Computed values

compound, case, functional, remark, standard free energy change ΔG° at 25 °C [kJ/mol]
"aqueous conversion of [Sc(C6H4O2)(H2O)4]⁺ (octahedral, singlet, ligand bound by 2 phenolic O) to [Sc(C6H4O2)(H2O)5]⁺ (pentagonal bipyramidal, singlet, ligand bound by 2 phenolic O)", "balanced by liquid water; ligand, in any protonation state: catecholate", r2SCAN-D4/SMD//B3LYP-D4 with no outer waters, not checked against measurements, 1.1
"the aqueous conversion of [Ru(NO3)2(H2O)4] (octahedral, singlet, ligand bound by 2 O) to [Ru(NO3)2(H2O)3] (octahedral, singlet, ligand bound by 3 O)", "balanced by liquid water; ligand, in any protonation state: nitrate", LC-ωPBE-D3(BJ)/SMD//B3LYP-D4 with no outer waters, not checked against measurements, 17.8
"the aqueous conversion of [Zr(C4H5NO4)(OH)2(H2O)2] (distorted pentagonal bipyramidal, singlet, ligand bound by 1 amine N and 2 carboxyl O) to [Zr(C4H6NO4)(OH)3(H2O)2] (octahedral, singlet, ligand bound by 1 carboxyl O, protonated at amine N)", "balanced by liquid water; ligand, in any protonation state: L-aspartate", LC-ωPBE-D3(BJ)/SMD//B3LYP-D4 with no outer waters, not checked against measurements, 19.1
"aqueous conversion of [Mn(H3SiO4)(OH)(H2O)4] (octahedral, sextet, ligand bound by 1 O, protonated at O ×3) to [Mn(H3SiO4)(OH)(H2O)3] (trigonal bipyramidal, sextet, ligand bound by 1 O, protonated at O ×3)", "balanced by liquid water; ligand, in any protonation state: silicate", PBE0-D3(BJ)/SMD//B3LYP-D4 with no outer waters, not checked against measurements, -2.8
"aqueous conversion of [La(C5H7O2)(OH)(H2O)4]⁺ (distorted pentagonal bipyramidal, singlet, ligand bound by 2 carbonyl O) to [La(C5H7O2)(OH)(H2O)3]⁺ (trigonal prismatic, singlet, ligand bound by 2 carbonyl O)", "balanced by liquid water; ligand, in any protonation state: acetylacetonate", PBE0-D3(BJ)/SMD//B3LYP-D4 with no outer waters, not checked against measurements, -1.4
"aqueous conversion of [Cu(C2H3O2)3(H2O)2]⁻ (square pyramidal, doublet, ligand bound by 3 carboxyl O) to [Cu(C2H3O2)3(H2O)3]⁻ (octahedral, doublet, ligand bound by 3 carboxyl O)", "balanced by liquid water; ligand, in any protonation state: acetate", ωB97M-V/SMD//B3LYP-D4 with 12 explicit outer waters and a learned potential's vibrations, not checked against measurements; unsure by about 10 kJ/mol, 10.0
"aqueous conversion of [Cd(C2H7NO)(OH)(H2O)4]⁺ (octahedral, singlet, ligand bound by 1 amine N, protonated at alcohol O) to [Cd(C2H7NO)(OH)(H2O)2]⁺ (square pyramidal, singlet, ligand bound by 1 alcohol OH and 1 amine N, protonated at coordinated alcohol O)", "balanced by liquid water; ligand, in any protonation state: ethanolamine", PBE0-D3(BJ)/SMD//B3LYP-D4 with no outer waters, not checked against measurements, -12.9
"the aqueous conversion of [Ga(C2H3N3)2(OH)(H2O)3]²⁺ (octahedral, singlet, ligand bound by 2 ring N, protonated at ring N ×2) to [Ga(C2H3N3)2(OH)(H2O)2]²⁺ (trigonal bipyramidal, singlet, ligand bound by 2 ring N, protonated at ring N ×2)", "balanced by liquid water; ligand, in any protonation state: 1,2,4-triazole", PBE0-D3(BJ)/SMD//B3LYP-D4 with no outer waters, not checked against measurements, 5.0
"the aqueous conversion of [Ni(C6H18N4)(H2O)2]²⁺ (octahedral, triplet, ligand bound by 4 amine N) to [Ni(C6H18N4)(H2O)]²⁺ (square pyramidal, triplet, ligand bound by 4 amine N)", "balanced by liquid water; ligand, in any protonation state: triethylenetetramine", ωB97M-V/SMD//B3LYP-D4 with no outer waters, not checked against measurements, 11.0
"aqueous conversion of [Co(C2H8N2)3]²⁺ (octahedral, quartet, ligand bound by 6 amine N) to [Co(C2H8N2)3(H2O)]²⁺ (octahedral, quartet, ligand bound by 5 amine N)", "balanced by liquid water; ligand, in any protonation state: ethylenediamine", PBE0-D3(BJ)/SMD//B3LYP-D4 with no outer waters, not checked against measurements, 29.4
"the aqueous conversion of [Ge(H3SiO4)2(OH)4]²⁻ (octahedral, singlet, ligand bound by 2 O, protonated at O ×6) to [Ge(H2SiO4)2(OH)2]²⁻ (trigonal bipyramidal, singlet, ligand bound by 3 O, protonated at O ×4)", "balanced by liquid water; ligand, in any protonation state: silicate", ωB97M-V/SMD//B3LYP-D4 with no outer waters, not checked against measurements, 10.9
"aqueous conversion of [Bi(SO4)2(H2O)6]⁻ (distorted dodecahedral, singlet, ligand bound by 2 sulfuryl O) to [Bi(SO4)2(H2O)5]⁻ (square antiprismatic, singlet, ligand bound by 3 sulfuryl O)", "balanced by liquid water; ligand, in any protonation state: sulfate", ωB97M-V/SMD//B3LYP-D4 with no outer waters, not checked against measurements, 2.3